crystal  symmetry  functional  result
C$_{10}$H$_{18}$CaCl$_{2}$N$_{2}$O$_{4}$  P2$_{1}$/c, monoclinic  DFT-HSE06  calculated bandgap 6.67 eV
K2B2S5  Pnma  r2SCAN+rVV10  n-type DOS effective mass 4.2 m_e; effective density of states in the conduction band at 300 K 2.1e+20 cm^-3; energy separation between the two lowest conduction bands 0.00 eV; hole eff. mass 2.5 m_e; hole density-of-states effective mass 6.0 m_e; N$_{V}$ (300 K) 3.7e+20 cm^-3
Mg6InGa6  Immm  DFT-r2SCAN  Fermi-level DOS projected onto In 5s orbitals (per eV per In atom) 0.16; Fermi-level DOS projected onto In 5p orbitals (per eV per In atom) 0.44; Fermi-level DOS projected onto Ga 4s orbitals (per eV per Ga atom) 0.12; Fermi-level DOS projected onto Ga 4p orbitals (per eV per Ga atom) 0.40
Ca2Ti6O11N2  Cm  DFT-r2SCAN  E(VB) − E(VB−1) 0.09 eV
HfRb$_{2}$Sc$_{2}$Te$_{6}$  C2/m, monoclinic  r2SCAN+rVV10  average Bader volume of Rb 30.1 Å^3; average Bader volume of Sc 11.8 Å^3; average Bader volume of Hf 15.0 Å^3; average Bader volume of Te 46.3 Å^3
NiCr15O24  R3  DFT-HSE06  size of the largest magnetic moment inside any chromium atomic sphere 2.43 Bohr magnetons; size of the largest magnetic moment inside any nickel atomic sphere 1.51 Bohr magnetons
InO$_{8}$P$_{2}$V  C2/m, monoclinic  r2SCAN+U  elastic stiffness constant C$_{44}$ 63.5 GPa; elastic stiffness constant C$_{55}$ 78.6 GPa; elastic stiffness constant C$_{66}$ 55.0 GPa; elastic stiffness constant C$_{15}$ 12.2 GPa; elastic stiffness constant C$_{25}$ 9.8 GPa; elastic stiffness constant C$_{35}$ 3.9 GPa
Y3RuIr2In2Sn  Amm2  DFT-r2SCAN  In quadrupolar coupling constant C$_{Q}$ (absolute value) 64.4 MHz; highest-frequency In NQR line 10.7 MHz; electric field gradient V$_{zz}$ at Sn 5.26 ×10²¹ V/m²; EFG asymmetry parameter η at the Sn site 0.43
Ba$_{2}$Ga$_{4}$InZn$_{3}$  P-4m2, tetragonal  DFT-r2SCAN  enthalpy of formation -0.41 eV/atom
C$_{8}$H$_{5}$NiS$_{3}$Se$_{2}$  P2$_{1}$, monoclinic  r2SCAN+rVV10  electric field gradient V$_{zz}$ at Ni 11.8 ×10²¹ V/m²; EFG asymmetry parameter η at the Ni site 0.94; Ni quadrupolar coupling constant C$_{Q}$ (absolute value) 46.2 MHz; highest-frequency Ni NQR line 26.3 MHz
Au$_{3}$Ca$_{2}$CuSn$_{4}$  P-4m2, tetragonal  DFT-r2SCAN  absorption cross section per unit volume of a small sphere in water from 400 to 700 nm 18 μm²/μm³; absorption cross section per unit volume of a small sphere in water from 700 to 1350 nm 7.3 μm²/μm³
Al$_{2}$La$_{8}$Sn  Immm, orthorhombic  DFT-r2SCAN  nearest-neighbour spacing d(La–La) 3.01 Å; La–Al nearest-neighbor distance 3.28 Å; La–Sn nearest-neighbor distance 3.43 Å
Ti6Ni7Al16  Fm-3m  DFT-r2SCAN  unscreened plasma energy of the conduction electrons 2.47 eV; energy of the lowest-lying plasmon 17.54 eV; solar energy absorption of an opaque layer 44 %; visible light transmittance of a 10 nm film 20 %; average interband dielectric loss factor ε″ over the 800–2500 nm band 34
C$_{14}$H$_{20}$Br$_{2}$O$_{2}$  P2$_{1}$/c, monoclinic  r2SCAN+rVV10  average volume per atom 9.4 Å³ per atom
Ca3(BO3)2  R-3c  r2SCAN shifted to the HSE06 gap  refractive index in the long-wavelength limit 1.71; electronic dielectric constant 2.93; index of refraction at 589 nm 1.73; long-wavelength Δn 0.091; Δn at 589 nm 0.095; V$_{d}$ 63
Zr3Pt3In2Al  Amm2  DFT-r2SCAN  unscreened plasma energy of the conduction electrons 3.01 eV; minimum unscreened plasma energy over polarizations 0.83 eV; energy of the lowest-lying plasmon 14.76 eV; solar energy absorption of an opaque layer 45 %; visible light transmittance of a 10 nm film 17 %; width of the photon-energy range with hyperbolic dispersion 0.43 eV